MgSb4O8 (space group P-1) | MACE-MPA-0 (machine-learned potential) | modulus of rigidity (Hill average): 32.68 GPa | VRH Young's modulus: 85.67 GPa | Poisson's ratio (Hill): 0.311 | polycrystalline P-wave velocity: 4.673 km/s | aggregate shear-wave velocity VS: 2.448 km/s | ΘD (elastic): 330.7 K
MgTiCuPt (space group F-43m) | r2SCAN | volumetric mass density: 9.150 g/cm³ | mean nearest-neighbour distance: 2.691 Å | a-axis length: 6.216 Å | average Cu-site bond length (12 nearest neighbors): 2.830 Å
Zn2Y2Cu2As3P (space group Cm), +2% biaxial strain in the (001) plane | GAM | volume: 20.4 A^3/atom
MgYZnGe2 (space group P3m1) | PBEsol | bulk modulus B0: 68 GPa
CaAl2SiSn (space group P3m1), on the lattice of SrAl2SiSn | LDA | DOS near EF (about ±0.2 eV): 0.209 states/eV per atom
BaCa3O4 (space group Cmmm) | HSE06 | volume: 15.7 A^3/atom
Cu2CdGeTe2Se2 (space group C2) | HSE06 | calculated direct gap Eg,dir: 0.817 eV | hole effective mass mh* harmonically averaged over directions: 0.206 m₀
Ca2SiO4 (space group P21/m) | r2SCAN (remark: doubtful) | hole effective mass mh* harmonically averaged over directions: 2.933 m₀